* Al3RuSc4 [P4/mmm]: r2SCAN shear modulus G 57.4 GPa, elastic modulus 143 GPa, Poisson's ratio (μ) 0.25, theoretical density 4.06 g cm⁻³, bulk modulus (K) 93.5 GPa, A_U 2.0
* Mn2GeS4 [Pnma]: r2SCAN shear modulus G 29.8 GPa, elastic modulus 76.6 GPa, Poisson's ratio (μ) 0.29, theoretical density 3.64 g cm⁻³, bulk modulus (K) 58.9 GPa, A_U 0.28 [experiment: density = 3.59 g/cm³ (orthorhombic, calculated from X-ray cell)]
* IrZr3Hf3Sb2 [P-62m]: r2SCAN shear modulus G 72.2 GPa, elastic modulus 183 GPa, Poisson's ratio (μ) 0.27, theoretical density 10.7 g cm⁻³, bulk modulus (K) 131 GPa, A_U 0.17
* Cu4Er3Si4 [Immm]: r2SCAN shear modulus G 87.0 GPa, elastic modulus 210 GPa, Poisson's ratio (μ) 0.21, theoretical density 8.06 g cm⁻³, bulk modulus (K) 119 GPa, A_U 0.07
* AsTeSe4 [C2/m]: r²SCAN+rVV10 shear modulus G 14.3 GPa, elastic modulus 38.0 GPa, Poisson's ratio (μ) 0.33, theoretical density 5.73 g cm⁻³, bulk modulus (K) 32.2 GPa, A_U 2.8
* Ga4Pt3CoY2 [P-4m2]: r2SCAN shear modulus G 25.5 GPa, elastic modulus 71.7 GPa, Poisson's ratio (μ) 0.41, theoretical density 10.2 g cm⁻³, bulk modulus (K) 126 GPa, A_U 2.5
* RhBiSr2O6 [C2/m]: r2SCAN shear modulus G 38.6 GPa, elastic modulus 106 GPa, Poisson's ratio (μ) 0.37, theoretical density 7.18 g cm⁻³, bulk modulus (K) 138 GPa, A_U 3.0
* Rh3Ga2S2 [R-3m]: r2SCAN shear modulus G 62.3 GPa, elastic modulus 160 GPa, Poisson's ratio (μ) 0.28, theoretical density 7.62 g cm⁻³, bulk modulus (K) 123 GPa, A_U 0.42
* Fe2SrOS2 [Pmmn]: r2SCAN shear modulus G 32.0 GPa, elastic modulus 81.5 GPa, Poisson's ratio (μ) 0.28, theoretical density 4.13 g cm⁻³, bulk modulus (K) 60.2 GPa, A_U 0.10
* Co3Fe3Si2 [R3m]: r2SCAN shear modulus G 126 GPa, elastic modulus 322 GPa, Poisson's ratio (μ) 0.28, theoretical density 7.66 g cm⁻³, bulk modulus (K) 241 GPa, A_U 0.47
* Ga2NiLa [Cmmm]: r2SCAN shear modulus G 48.8 GPa, elastic modulus 124 GPa, Poisson's ratio (μ) 0.27, theoretical density 7.09 g cm⁻³, bulk modulus (K) 90.3 GPa, A_U 0.42
* Cr2SbTe6 [P-31m]: r²SCAN+rVV10 shear modulus G 22.3 GPa, elastic modulus 57.9 GPa, Poisson's ratio (μ) 0.30, theoretical density 6.61 g cm⁻³, bulk modulus (K) 47.9 GPa, A_U 1.2
* AlGa2 [P4/mmm]: r2SCAN shear modulus G 7.9 GPa, elastic modulus 22.7 GPa, Poisson's ratio (μ) 0.44, theoretical density 5.18 g cm⁻³, bulk modulus (K) 54.1 GPa, A_U 1.2
* AuNiMn [Cmcm]: r2SCAN shear modulus G 61.1 GPa, elastic modulus 161 GPa, Poisson's ratio (μ) 0.32, theoretical density 12.2 g cm⁻³, bulk modulus (K) 147 GPa, A_U 0.56
* SnAuLa3S7 [P63]: r2SCAN shear modulus G 30.8 GPa, elastic modulus 79.3 GPa, Poisson's ratio (μ) 0.29, theoretical density 5.51 g cm⁻³, bulk modulus (K) 62.0 GPa, A_U 0.22
* NiMg3Y [P21/m]: r2SCAN shear modulus G 21.0 GPa, elastic modulus 55.6 GPa, Poisson's ratio (μ) 0.32, theoretical density 3.45 g cm⁻³, bulk modulus (K) 52.2 GPa, A_U 2.9
* MoW3V3 [P-1]: r2SCAN shear modulus G 89.3 GPa, elastic modulus 240 GPa, Poisson's ratio (μ) 0.34, theoretical density 12.9 g cm⁻³, bulk modulus (K) 257 GPa, A_U 0.42
* Ga5FeU [P4/mmm]: r2SCAN shear modulus G 65.4 GPa, elastic modulus 159 GPa, Poisson's ratio (μ) 0.22, theoretical density 8.65 g cm⁻³, bulk modulus (K) 93.9 GPa, A_U 0.09
* La3CoCu [P-1]: r2SCAN shear modulus G 10.3 GPa, elastic modulus 28.4 GPa, Poisson's ratio (μ) 0.38, theoretical density 6.58 g cm⁻³, bulk modulus (K) 36.6 GPa, A_U 3.2
* ZnMg3N [Pm-3m]: r2SCAN shear modulus G 55.6 GPa, elastic modulus 135 GPa, Poisson's ratio (μ) 0.21, theoretical density 3.30 g cm⁻³, bulk modulus (K) 78.9 GPa, A_U 0.12
* AlZnSbTe [R3m]: r²SCAN+rVV10 shear modulus G 28.7 GPa, elastic modulus 73.1 GPa, Poisson's ratio (μ) 0.27, theoretical density 4.95 g cm⁻³, bulk modulus (K) 53.9 GPa, A_U 0.57
* AlMn4CuSe8 [F-43m]: r2SCAN shear modulus G 22.5 GPa, elastic modulus 61.0 GPa, Poisson's ratio (μ) 0.36, theoretical density 5.25 g cm⁻³, bulk modulus (K) 70.9 GPa, A_U 1.4
* Au2Se4O11 [C2/c]: r2SCAN shear modulus G 11.0 GPa, elastic modulus 29.1 GPa, Poisson's ratio (μ) 0.32, theoretical density 5.65 g cm⁻³, bulk modulus (K) 22.4 GPa, A_U 4.8
* Ga2Zn2Ca2Ba [R-3m]: r2SCAN shear modulus G 22.2 GPa, elastic modulus 54.6 GPa, Poisson's ratio (μ) 0.23, theoretical density 4.31 g cm⁻³, bulk modulus (K) 31.4 GPa, A_U 0.98